Calculated properties

We ran r²SCAN on Mo(Cr) Σ3 (112)/[1-10] symmetric tilt grain boundary, bcc Mo host with Cr at the boundary (energetically preferred site, 0.73 nm² of boundary area per solute atom) and found that its shortest Cr-Mo distance from the solute is 2.62 Å, its Bader charge of the chromium solute is 0.22 e, its Hirshfeld magnetic moment of the chromium solute is 0.69 Bohr magnetons and its volume of the Voronoi polyhedron around the Cr solute is 15.3 Å³.
We ran GGA-PBEsol on the band of the O-H stretch of OH bonded to Mo (one mode per cell) at the reacting site after the step O-MoO2Cl* + H2O → O-MoO2(OH)* + HCl (earlier: MoO2Cl2 binds at O-H and loses Cl as HCl) on hydroxylated (-111) face of monoclinic-phase HfO2 with singly coordinated OH at 2.3 nm⁻² and bridging OH at 2.3 nm⁻² (computational cell 1.3 nm² in area) (remark: such values missed their lab check in r2SCAN+rVV10; the product may have lower forms) and found that its band position (harmonic approximation) is 3706 cm^-1.
When the gas-phase abstraction Sn(N(CH3)2)4 + OH → Sn(CH3NCH2)(N(CH3)2)3 + H2O is calculated with PW6B95-D3(BJ)//ωB97X-D3(BJ), the H(products) − H(reactants) at 298 K is -117.8 kJ/mol.
When hafnium replacing iridium in iridium monosilicide (Pnma, no. 62) is calculated with r²SCAN, the partial charge on hafnium from Bader analysis is 1.70 e, the μ(Hf) is 0 Bohr magnetons, the V_rel is 8.2 Å³, the minimum Hf-Si distance is 2.64 Å and the minimum Hf-Ir distance is 2.76 Å.
We ran r2SCAN+rVV10 on the etch step (*Ge)2(*GeH)GeH + F2(g) → (*Ge)(*GeH)GeHF + *GeF (F2 breaking the Ge-Ge back bond) on germanium (100) surface in the 2×1 reconstruction with one hydrogen atom at each end of every dimer (simulation box with 1.28 nm² in-plane area) and found that its Δμ⊥ per cell (outward positive, post-step minus pre-step surface, any gas product gone) is -0.24 e Å.
When sulfur in an interstitial position in tungsten mononitride (Pm-3m, no. 221) (minimum-energy configuration, S_N plus kicked-out N, S coordination 4 W + 8 N, off-lattice host N, μ_S from H2S (reactant) and H2 (product)) is calculated with RPBE on rescaled r2SCAN geometries (remark: not checked against measurements; the lowest interstitial has a host atom off its site, which may take a high barrier to reach; in the undisturbed crystal it would dissolve less, bind to vacancies more strongly and perhaps move faster), the solution energy without ZPE correction is 3.43 eV and the solution energy including r2SCAN zero-point energy is 3.37 eV.
When ZrCp(NMe2)3 adsorbed on Si0.5Ge0.5(100), with OH on each dimer's Si and H on its Ge, on alternate sides of the row (coverage 0.82 per nm², reacted: ZrC11H24N3 (with H from the surface, on O)) is calculated with rev-vdW-DF2//r2SCAN+rVV10 (remark: not checked against measurements; one random arrangement of the alloy; other products may be lower), the reaction energy for chemisorption from the gas, with reaction at the surface (negative = exothermic) is -2.04 eV.
We ran RPBE on r2SCAN geometries on an extra W atom in amorphous Ni55W45 (relaxed from the largest voids, mean over sites) (remark: not checked against measurements; a learned potential made the glass) and found that its dissolution energy relative to bulk W is 1.11 eV and its E_sol at the saddle point of the easiest hop, referenced to bulk W is 2.90 eV.
We ran HSE06-D3(BJ)//r2SCAN+rVV10 on the reaction O-InMe2* + H2O2 → O-InMe(OMe)* + H2O (oxidant's insertion; following O-H* + InMe3 → O-InMe2* + CH4; the grafted In is bonded to one O and one OH of the surface) on hydroxylated α-cristobalite SiO2(101) (single silanols, 4.9 OH/nm²) (simulation box cross-sectional area: 1.63 nm2) (remark: not checked against measurements; a higher saddle may lie on the way; other bonds change too; the path ends above the lowest product, and the step's own rise may be far lower) and found that its overall energy barrier including desorption (largest rise from any state to a subsequent one) is 1.55 eV.
We ran ωB97M-V/SMD//B3LYP-D4 with no outer waters on [Fe(C2H8N2)2(H2O)2]²⁺ dissolved in water (octahedral, quintet, ligand bound by 4 amine N; ligand, in any protonation state: ethylenediamine) and found that its HOMO energy is -8.321 eV, its E_LUMO (possibly a diffuse state) is 0.620 eV, its solvation energy from a continuum solvent model is -771.3 kJ/mol and its dipole moment relative to the centre of mass is 1.79 D.
We ran r²SCAN on an O atom (bonded to 1 In and 3 Zn; to 2 In and 2 Zn without the defect; 3.63 Å from the defect) at interstitial H (charge -1; as H on metal; nearest metals Zn at 1.7 Å, In at 1.9 Å, Zn at 2.7 Å, Zn at 2.8 Å and Zn at 3.0 Å) in amorphous oxide of In and Zn in the atomic ratio 1:5 (remark: not checked against measurements; a learned potential made the glass; usually not the lowest form at this charge; includes a lasting rearrangement of the glass; without the cell's charged background, about 0.2 eV higher per unit of positive charge; with the core hole its sign may differ) and found that its ΔEB(O 1s, initial state) with respect to the pristine-film O average is -0.52 eV and its defect-induced initial-state shift in the O 1s binding energy of the same atom is -0.32 eV.
When gaseous PMe3 (name: trimethylphosphine) is calculated with binary-encounter-Bethe (BEB) theory on G0W0 levels//ωB97X-D3(BJ) (remark: this method missed its lab check), the total electron ionization (EI) cross-section maximum is 13.8 Å².
When an O atom (of a hydroxyl; neighbours Zn at 2.05 Å (which has 4 O), Zn at 2.08 Å (4 O), In at 2.48 Å (5 O); H at 0.968 Å; 0.97 Å from the defect) at an O vacancy holding two H (charge +2; as one H on metal and a hydroxyl; the missing O was bonded to 1 In, 1 Ga and 2 Zn; nearest metals Ga at 1.9 Å, Zn at 2.0 Å, In at 2.6 Å, Ga at 3.3 Å and Zn at 3.5 Å) in amorphous In-Ga-Zn oxide (In:Ga:Zn = 1:1:4) is calculated with r²SCAN (remark: not checked against measurements; a learned potential made the glass; the structure isn't a minimum in HSE06; without the cell's charged background, about 0.2 eV higher per unit of positive charge; with the core hole its sign may differ), the ΔEB(O 1s, initial state) with respect to the pristine-film O average is 1.23 eV and the defect-induced initial-state shift in the O 1s binding energy of the same atom is 1.35 eV.
When Sc on Hf's site next to Sc on Hf's site in HfZrO4 (Pc) (an ordered alloy, in its lowest form at each charge) is calculated with r²SCAN (remark: the pair may not be bound; not checked against measurements), the (0/2-) charge transition level above the VBM is 0.49 eV, the pressure coefficient of ε(0/-2) − EV is -5 meV/GPa and the pressure coefficient of EC − ε(0/-2) is 18 meV/GPa.
When the reaction TaH3(NH3)Cp2* → TaH2(NH3)Cp2* + H* on N-terminated ε-TaN(10-11) is calculated with rev-vdW-DF2 (remark: this method missed its lab check; an adsorbate's ring lies on the surface, and has nearly left its metal; a lower path, on which other bonds change too, may exist), the forward barrier Ea,fwd, referenced to the adsorbed reactant is 0.42 eV.
We ran r2SCAN+rVV10//rev-vdW-DF2 on AlI adsorbed on the Al-terminated Al3Ta(110) surface precovered with 17.2 Al atoms/nm² (slab area 1.4 × 10⁻¹⁴ cm² per cell) (remark: the same calculation in rev-vdW-DF2 missed its lab check on clean surfaces) and found that its E_ads (negative if bound) is -2.23 eV.